Simulation summary

1. the gas-phase ligand exchange MoBr4 + AlH(CH3)2 → MoHBr3 + Al(CH3)2Br: r²SCAN-D4//ωB97X-D3(BJ) (remark: not checked against measurements) molar reaction enthalpy ΔrH at T = 298 K -48.8 kJ/mol